clean Cu(111) vs. amorphous SiO2 with 4.1 OH/nm², initial uptake of tetrakis(dimethylamido)hafnium after the inhibitor acetic acid (100 Pa; a layer with a one-molecule gap in each cell wherever it stays), p_precursor = 10 Pa by transition-state theory on r²SCAN+rVV10 (no better than guessing on published processes) (remark: this method missed its lab check on sticking probabilities; first steps on ideal surfaces, not a film's selectivity; one patch of a glass that a learned potential made; the limits are for a further step that takes 1 s or no time; the slab has a lower form; this approach missed its lab check on selectivity; uptake on Cu(111) is rough; uptake on SiO2 is rough) -> lower limit of log10 of the uptake rate on Cu(111) over that on SiO2 (150 °C) -11.1, lower limit of log10 of the uptake rate on Cu(111) over that on SiO2 (250 °C) -10.8, upper limit of log10 of the uptake rate on Cu(111) over that on SiO2 (150 °C) -7.0, upper limit of log10 of the uptake rate on Cu(111) over that on SiO2 (250 °C) -6.0